formula & space group & system & functional & result \\
\hline
orthorhombic Cu$_3$CSe & Pmmm & +1.5% strain applied along the [100] axis & SevenNet-l3i5 (machine-learned potential) & E(ε) − E(0) 0.991 meV/atom; uniaxial stress (tension positive) 1.461 GPa \\
hexagonal Rh$_5$B$_4$ & P6$_3$/mmc & uniaxial strain ∥ [11$\bar{2}$0]: +2%, transverse dimensions constant & MACE-MPA-0 (machine-learned potential) & E(ε) − E(0) 4.794 meV/atom; uniaxial stress (tension positive) 6.799 GPa \\
In3AlSb4 & Pm & +1% uniaxial strain along [100] & SevenNet-l3i5 (machine-learned potential) & E(ε) − E(0) 0.398 meV/atom; uniaxial stress (tension positive) 0.369 GPa \\
orthorhombic W$_3$MoS$_8$ & Imm2 & -3% strain applied along the [100] axis & LDA & E(ε) − E(0) 12.83 meV/atom; uniaxial stress (tension positive) -8.335 GPa \\
beta-Ti3Au & Pm-3n & +1.6% biaxial strain in the (001) plane & EAM (force field) & E(ε) − E(0) 6.001 meV/atom; ⟨σ$_∥$⟩ (tension positive) 3.163 GPa \\
MgZnO2 & P-4m2 & +2.4% biaxial strain in the (100) plane & rigid-ion Morse (force field) & E(ε) − E(0) 8.957 meV/atom; ⟨σ$_∥$⟩ (tension positive) 5.082 GPa \\
orthorhombic gallium & Cmce & +2.4% isotropic strain within the (100) plane & SevenNet-l3i5 (machine-learned potential) & E(ε) − E(0) 2.285 meV/atom; ⟨σ$_∥$⟩ (tension positive) 0.686 GPa \\
anatase-type stannic oxide & - & uniaxial strain ∥ [001]: +3%, transverse dimensions constant & LDA & E(ε) − E(0) 7.116 meV/atom; uniaxial stress (tension positive) 6.069 GPa \\